Simulation summary

crystal & space group & case & theory & remark & result \\
\hline
La$_{2}$Si$_{2}$O$_{7}$ with an amorphous structure & - & reaction Si-O + NH3 → Si-NH2 + H-O of one molecule with one Si-O bond, one reaction site chosen for a low transition state: 1.63 Å bond, attacked Si 4-fold coordinated by O, leaving O linked to 1 Si and 2 La, making angles of 100° and 130° with the bond & PBE0-D3(BJ) on r²SCAN+rVV10 geometries & not checked against measurements; a learned potential made the glass; other bonds change too; the search is unsure in glasses with a metal; includes a lasting rearrangement of the glass & initial-state energy (molecule next to the bond) referenced to the free gas and the bare glass -0.46 eV \\
pristine (010) facet of Pnma NiSi (smallest lattice constant b) & - & N atom (bonded to 2 C and Zr, and to Si of the surface; one of 2 alike) of intact adsorbed ZrCp(NMe2)3, surface coverage 0.44 nm⁻² & r²SCAN+rVV10 & the thin slab distorts; the surface is metastable, as it has a lower form; partly dissociated, with a bond stretched by over 18% & min. N-C bond distance 1.47 Å; longest N-C bond distance 1.48 Å; bond length d(N-Zr) 2.62 Å; N(adsorbate)-Si(surface) bond distance 1.84 Å; height z (z = 0 at the top heavy atom of the adsorbate-free surface) 1.9 Å \\
shorted FeCAP made of (001)-oriented Pca21 ZrO$_{2}$ and (111)-oriented, titanium-terminated TiN electrodes & - & 8 cation planes thick, rock-salt TiN strained to fit the film, abrupt single-domain model, polarization counted from cubic fluorite, with 1 O removed for each outermost cation at its top interface & LDA on r²SCAN+rVV10 geometries & not checked against measurements & energy of the up-polarized state relative to the down-polarized state -0.11 J m⁻² \\
wurtzite AlN & P6$_{3}$mc & Li-Ga pair (Li$_{Al}$–Ga$_{Al}$), charge +1, spin 3/2, about Cs symmetry, nucleus: Al with 4 N at 1.87 to 1.90 Å, 1.9 Å from the atom with the most spin, mean of 2 alike & DD-PBE0 on HSE06 geometries & - & aluminum-27 nuclear quadrupole coupling eQV_zz/h 3.90 MHz; atomic spin population (Voronoi partitioning) -0.003 electrons \\
amorphous Ga-Zn mixed oxide with a molar Ga-to-Zn ratio of 1:1 & - & Zn atom (bonded to 4 O; 3.85 Å from the defect) at interstitial H (charge +1; as a hydroxyl; nearest metals Ga at 2.4 Å, Zn at 2.5 Å, Ga at 2.6 Å, Zn at 3.1 Å and Zn at 3.1 Å) & LAK on r²SCAN geometries & such values missed their lab check; a learned potential made the glass; includes a lasting rearrangement of the glass & ⁶⁷Zn quadrupole coupling constant (C_Q) -31.3 MHz \\
α-Al2O3 & R-3c & interstitial Ni, charge +2, spin 1, about S6 symmetry, nucleus: Al with 6 O at 1.81 to 2.08 Å, 2.83 Å from the atom with the most spin, mean of 6 alike & DD-PBE0 on HSE06 geometries & the sign means little, as η is near 1 & aluminum-27 nuclear quadrupole coupling eQV_zz/h -2.53 MHz \\
rutile TiO$_{2}$ & - & Os incorporated on the Ti sublattice (Os$_{Ti}$), charge +3, spin 1/2, about D2h symmetry, nucleus: O with 1 Os at 1.84 Å and 2 Ti at 2.14 to 2.15 Å, 1.84 Å from the atom with the most spin, mean of 2 alike & PBEsol on HSE06 geometries & - & ¹⁷O isotropic hyperfine coupling constant 0.69 MHz; anisotropic ¹⁷O hyperfine coupling constant b (A∥ = a + 2b) 1.35 MHz; quadrupolar coupling constant χ of oxygen-17 -1.56 MHz; atomic spin population (Voronoi partitioning) -0.012 electrons \\
HBr adsorbed on Si/Ti-terminated C54-TiSi2(131) (axes a < b < c) & - & - & detailed balance with unit sticking on optB88-vdW//rev-vdW-DF2 & the same calculation in rev-vdW-DF2 missed its lab check on binding energies; some starts fell apart, so it may be short-lived & log₁₀ of the desorption rate coefficient in s⁻¹ at 200 °C 7.4; log₁₀ of the desorption rate coefficient in s⁻¹ at 300 °C 8.6; log₁₀ of the desorption rate coefficient in s⁻¹ at 400 °C 9.4 \\
cubic ZnTe & - & P-Cl pair (P$_{Te}$–Cl$_{Te}$), charge 0, Cs symmetry, local vibrational mode: the 4th highest of 9, mostly of atoms other than the defect's P and Cl & DFT-r2SCAN & may lie within the host's longitudinal optical band & harmonic frequency 214 cm-1 \\
product complex of the gas-phase protolysis Ni(CH2CHCH2)Cp + CH3SH → Ni(CH2CHCH2)(CH3S) + CpH & - & S = 0 & ωB97X-D3(BJ) & - & H-C bond distance (bond that forms during the reaction) 1.10 Å; Mayer bond order of the H–C bond formed in the reaction 0.91 \\
Ta$_{2}$O$_{5}$ with an amorphous structure & - & reaction Ta-O + H2S → Ta-SH + H-O of one molecule with one Ta-O bond, attack on Ta bonded to 6 O, cleaving one 1.94 Å bond to O that bridges 2 Ta at 133°, site chosen for low product energy & rev-vdW-DF2 on r²SCAN+rVV10 geometries & barely checked against measurements; a learned potential made the glass; other bonds change too; probably about 0.2 eV too low, to judge by coupled cluster on molecules; the search is unsure in glasses with a metal; includes the molecule's move from another atom, where it may react more easily; the attacked bond doesn't fully break; a higher saddle may lie on the way & E$_{act}$ with respect to the molecule's most favorable state next to the bond 3.30 eV \\
a single N adatom on Au(100) & - & - & r²SCAN+rVV10 & not checked against measurements & adatom adsorption energy E$_{ads}$ (gas-phase atom as zero, negative if bound) -2.017 eV \\
gaseous BF3(py) & - & name: trifluoro(pyridine)boron & binary-encounter-Bethe (BEB) theory on G0W0 levels//ωB97X-D3(BJ) & not checked against measurements & total electron ionization cross section at 100 eV 16.9 Å²; total electron ionization cross section at 200 eV 14.4 Å²; total electron ionization cross section at 500 eV 8.99 Å²; total electron ionization cross section at 1000 eV 5.59 Å² \\
wurtzite GaN & P6$_{3}$mc & Sc-As pair (Sc$_{Ga}$–As$_{N}$), charge +2, spin 1, about Cs symmetry, nucleus: N with 4 Ga at 1.91 to 1.97 Å, 3.23 Å from the atom with the most spin, mean of 4 alike & DD-PBE0 on HSE06 geometries & - & isotropic ¹⁴N hfcc 3.24 MHz; ¹⁴N anisotropic hyperfine constant b (A∥ = a + 2b) 2.61 MHz; e²Qq/h (¹⁴N) -0.48 MHz; atomic spin population (Voronoi partitioning) 0.099 electrons \\
clean In-adatom InN(0001)-(2×2) surface & - & neutral Be atom on In's site, 1.30 nm² slab cell & HSE06-D3(BJ)//r²SCAN+rVV10 & r2SCAN+rVV10 missed its lab check; the polar slab has an unscreened field; the reference's carrier lies at the surface, so it depends on that one's depth & segregation energy from the fifth atomic layer to a top-layer site that bears an adatom (negative if favourable) -1.11 eV; energy change on moving the solute from the fifth atomic layer to a threefold top-layer site (negative if favourable) -0.96 eV; segregation energy from the fifth to the third atomic layer (negative if favorable) -0.18 eV \\
OH-covered monoclinic HfO$_{2}$(-111) (2.3 terminal OH nm⁻², 2.3 bridging OH nm⁻²) & - & band of the twist of CH2 bonded to two C (mixed with the rock of CH3 bonded to C; one mode per cell) at the reacting site after the step O-H* + Ru(EtCp)(dmpd) → O-Ru(EtCp)* + Hdmpd (dmpd = 2,4-dimethylpentadienyl), lateral cell size 1.3 nm² & r²SCAN+rVV10 & the product may have lower forms & proportion of the band due to the named motion 57 % \\